DFT results

Compound & Space group & Functional & Result \\
\hline
Rb2ReBr5Cl & I4mm & r2SCAN+rVV10 & size of the Re NMR quadrupolar coupling CQ 201 MHz; highest pure quadrupole resonance frequency of rhenium 60.3 MHz; main component Vzz of the EFG tensor at Cl 14.2 ×10²¹ V/m²; EFG asymmetry parameter η at the Cl site 0.01; size of the Cl NMR quadrupolar coupling CQ 28.1 MHz; highest pure quadrupole resonance frequency of chlorine 14.1 MHz \\
MnAlF5 & Cmcm & r2SCAN+U & size of the Al NMR quadrupolar coupling CQ 3.45 MHz; highest pure quadrupole resonance frequency of aluminum 1.03 MHz \\
Cu₂S₅Sn₂Zr & #12 & r2SCAN & size of the Zr NMR quadrupolar coupling CQ 24.8 MHz; highest pure quadrupole resonance frequency of zirconium 7.31 MHz; main component Vzz of the EFG tensor at Sn 2.90 ×10²¹ V/m²; EFG asymmetry parameter η at the Sn site 0.27 \\
AsCoHO₅Sr & #19 & r2SCAN+U & size of the Co NMR quadrupolar coupling CQ 104 MHz; highest pure quadrupole resonance frequency of cobalt 22.1 MHz; main component Vzz of the EFG tensor at H 3.65 ×10²¹ V/m²; EFG asymmetry parameter η at the H site 0.02; size of the H NMR quadrupolar coupling CQ 0.252 MHz; highest pure quadrupole resonance frequency of hydrogen 0.190 MHz \\
Sn6NbOF15 & Cc & r2SCAN & size of the O NMR quadrupolar coupling CQ 1.71 MHz; highest pure quadrupole resonance frequency of oxygen 0.464 MHz \\
AsHNa₂Zn & #11 & r2SCAN & size of the As NMR quadrupolar coupling CQ 35.0 MHz; highest pure quadrupole resonance frequency of arsenic 18.0 MHz; main component Vzz of the EFG tensor at H 0.55 ×10²¹ V/m²; EFG asymmetry parameter η at the H site 0.06; size of the H NMR quadrupolar coupling CQ 0.038 MHz; highest pure quadrupole resonance frequency of hydrogen 0.029 MHz \\
IrMg₂Sc & #63 & r2SCAN & size of the Mg NMR quadrupolar coupling CQ 8.63 MHz; highest pure quadrupole resonance frequency of magnesium 2.32 MHz \\
Ca₂Cu₂Mg & #71 & r2SCAN & size of the Mg NMR quadrupolar coupling CQ 7.92 MHz; highest pure quadrupole resonance frequency of magnesium 2.32 MHz; main component Vzz of the EFG tensor at Cu -2.85 ×10²¹ V/m²; EFG asymmetry parameter η at the Cu site 0.91; size of the Cu NMR quadrupolar coupling CQ 15.1 MHz; highest pure quadrupole resonance frequency of copper 8.54 MHz \\
InTi₃Zn₂ & #123 & r2SCAN & size of the In NMR quadrupolar coupling CQ 222 MHz; highest pure quadrupole resonance frequency of indium 37.1 MHz \\
CaGa₄Pd₈ & #139 & r2SCAN & size of the Ga NMR quadrupolar coupling CQ 25.8 MHz; highest pure quadrupole resonance frequency of gallium 12.9 MHz \\
cobaltite (AsCoS) & - & r2SCAN & size of the As NMR quadrupolar coupling CQ 187 MHz; highest pure quadrupole resonance frequency of arsenic 93.8 MHz; main component Vzz of the EFG tensor at S 6.91 ×10²¹ V/m²; EFG asymmetry parameter η at the S site 0.11; size of the S NMR quadrupolar coupling CQ 11.6 MHz; highest pure quadrupole resonance frequency of sulfur 5.81 MHz \\
Ba₂CuIr₃Sb₄ & #115 & r2SCAN & size of the Cu NMR quadrupolar coupling CQ 4.06 MHz; highest pure quadrupole resonance frequency of copper 2.03 MHz \\
Sr2Rh4BiSb3 & P-4m2 & r2SCAN & size of the Bi NMR quadrupolar coupling CQ 471 MHz; highest pure quadrupole resonance frequency of bismuth 78.5 MHz \\
AuBaCa₂Sr & #123 & r2SCAN & size of the Sr NMR quadrupolar coupling CQ 5.47 MHz; highest pure quadrupole resonance frequency of strontium 0.912 MHz; main component Vzz of the EFG tensor at Ca -3.76 ×10²¹ V/m²; EFG asymmetry parameter η at the Ca site 0.00; size of the Ca NMR quadrupolar coupling CQ 3.71 MHz; highest pure quadrupole resonance frequency of calcium 0.796 MHz \\
LaNi₂Zn & #166 & r2SCAN & size of the Ni NMR quadrupolar coupling CQ 22.7 MHz; highest pure quadrupole resonance frequency of nickel 11.4 MHz; main component Vzz of the EFG tensor at Zn 9.44 ×10²¹ V/m²; EFG asymmetry parameter η at the Zn site 0.00; size of the Zn NMR quadrupolar coupling CQ 27.8 MHz; highest pure quadrupole resonance frequency of zinc 8.35 MHz \\
LaZrSb2 & R-3m & r2SCAN+rVV10 & size of the Zr NMR quadrupolar coupling CQ 9.62 MHz; highest pure quadrupole resonance frequency of zirconium 2.89 MHz; main component Vzz of the EFG tensor at Sb -1.09 ×10²¹ V/m²; EFG asymmetry parameter η at the Sb site 0.00; size of the Sb NMR quadrupolar coupling CQ 14.3 MHz; highest pure quadrupole resonance frequency of antimony 4.28 MHz \\
Ni₂Sn₂Sr & #70 & r2SCAN & size of the Ni NMR quadrupolar coupling CQ 7.02 MHz; highest pure quadrupole resonance frequency of nickel 3.69 MHz; main component Vzz of the EFG tensor at Sn 21.7 ×10²¹ V/m²; EFG asymmetry parameter η at the Sn site 0.28 \\
C₁₂H₁₄B₂F₈N₂ & #14 & r2SCAN+rVV10 & size of the N NMR quadrupolar coupling CQ 0.705 MHz; highest pure quadrupole resonance frequency of nitrogen 0.544 MHz \\
CuGaLa & #12 & r2SCAN & size of the Cu NMR quadrupolar coupling CQ 25.8 MHz; highest pure quadrupole resonance frequency of copper 13.1 MHz; main component Vzz of the EFG tensor at Ga 4.89 ×10²¹ V/m²; EFG asymmetry parameter η at the Ga site 0.23; size of the Ga NMR quadrupolar coupling CQ 20.2 MHz; highest pure quadrupole resonance frequency of gallium 10.2 MHz \\
B₄MnZr & #55 & r2SCAN & size of the Mn NMR quadrupolar coupling CQ 28.6 MHz; highest pure quadrupole resonance frequency of manganese 8.30 MHz \\
NiPd₆Ta₂ & #136 & r2SCAN & size of the Ni NMR quadrupolar coupling CQ 23.6 MHz; highest pure quadrupole resonance frequency of nickel 11.9 MHz \\
B₂CaNbO₆ & #148 & r2SCAN & size of the Nb NMR quadrupolar coupling CQ 73.8 MHz; highest pure quadrupole resonance frequency of niobium 11.8 MHz; main component Vzz of the EFG tensor at B 2.73 ×10²¹ V/m²; EFG asymmetry parameter η at the B site 0.15; size of the B NMR quadrupolar coupling CQ 2.68 MHz; highest pure quadrupole resonance frequency of boron 1.34 MHz \\
Al₂Ba₂CaGe₂ & #71 & r2SCAN & size of the Ca NMR quadrupolar coupling CQ 1.13 MHz; highest pure quadrupole resonance frequency of calcium 0.230 MHz; main component Vzz of the EFG tensor at Al -1.85 ×10²¹ V/m²; EFG asymmetry parameter η at the Al site 0.78; size of the Al NMR quadrupolar coupling CQ 6.55 MHz; highest pure quadrupole resonance frequency of aluminum 1.80 MHz \\
KNa₂S₄Ta & #31 & r2SCAN+rVV10 & size of the Na NMR quadrupolar coupling CQ 3.11 MHz; highest pure quadrupole resonance frequency of sodium 1.56 MHz; main component Vzz of the EFG tensor at Ta -15.9 ×10²¹ V/m²; EFG asymmetry parameter η at the Ta site 0.45; size of the Ta NMR quadrupolar coupling CQ 1220 MHz; highest pure quadrupole resonance frequency of tantalum 256 MHz \\
InAlN2 & I-42d & r2SCAN & size of the Al NMR quadrupolar coupling CQ 2.12 MHz; highest pure quadrupole resonance frequency of aluminum 0.635 MHz; main component Vzz of the EFG tensor at N -2.38 ×10²¹ V/m²; EFG asymmetry parameter η at the N site 0.26; size of the N NMR quadrupolar coupling CQ 1.18 MHz; highest pure quadrupole resonance frequency of nitrogen 0.959 MHz \\
TbScGe & I4/mmm & r2SCAN & size of the Ge NMR quadrupolar coupling CQ 4.58 MHz; highest pure quadrupole resonance frequency of germanium 0.763 MHz \\
Cl₅HRu & #15 & r2SCAN+rVV10 & size of the H NMR quadrupolar coupling CQ 0.040 MHz; highest pure quadrupole resonance frequency of hydrogen 0.032 MHz \\
PdSe4S2Br2 & P-1 & r2SCAN+rVV10 & size of the Br NMR quadrupolar coupling CQ 283 MHz; highest pure quadrupole resonance frequency of bromine 141 MHz \\
BaMgAgBi2 & I-4m2 & r2SCAN+rVV10 & size of the Mg NMR quadrupolar coupling CQ 1.02 MHz; highest pure quadrupole resonance frequency of magnesium 0.305 MHz; main component Vzz of the EFG tensor at Ag 0.23 ×10²¹ V/m²; EFG asymmetry parameter η at the Ag site 0.00; main component Vzz of the EFG tensor at Bi 41.2 ×10²¹ V/m²; EFG asymmetry parameter η at the Bi site 0.64 \\
BiC₂SnTi₄ & #187 & r2SCAN & size of the Bi NMR quadrupolar coupling CQ 613 MHz; highest pure quadrupole resonance frequency of bismuth 102 MHz \\
La3PdPt2Sn3 & P-62m & r2SCAN & size of the Pd NMR quadrupolar coupling CQ 17.1 MHz; highest pure quadrupole resonance frequency of palladium 5.13 MHz; main component Vzz of the EFG tensor at Sn 10.2 ×10²¹ V/m²; EFG asymmetry parameter η at the Sn site 0.45 \\
Nb₄Ni₄P₄V & #87 & r2SCAN & size of the V NMR quadrupolar coupling CQ 2.39 MHz; highest pure quadrupole resonance frequency of vanadium 0.511 MHz; main component Vzz of the EFG tensor at Ni -2.45 ×10²¹ V/m²; EFG asymmetry parameter η at the Ni site 0.46; size of the Ni NMR quadrupolar coupling CQ 9.61 MHz; highest pure quadrupole resonance frequency of nickel 4.97 MHz \\